Computed values

Crystal; Symmetry; System; Functional; Result
In5CuS8 thiospinel; -; -; PET-MAD-S 1.6 (machine-learned potential); cell volume per atom 22.0 Å³ per atom
Al2PAs; P3m1; -; MACE-MPA-0 (machine-learned potential); cell volume per atom 22.1 Å³ per atom
cubic TaRuBa2O6; #225; -; CHGNet 0.3.0 (machine-learned potential); K0 142 GPa
Mg3Hg3Se2Te4; P3m1; on the lattice of Cd3Hg3Se2Te4; HSE06 hybrid DFT; computed minimum direct band gap 0.857 eV